According to RPBE, Cu substituting for Al at the Σ3 (112)[1-10] symmetric tilt grain boundary in L12 Al3Sc (0.61 solute atoms per nm²) (remark: not checked against measurements; the solute's site lies off the boundary plane) has an E_seg (best site, relative to the matching site in bulk Al3Sc, negative if bound) of 0.02 eV.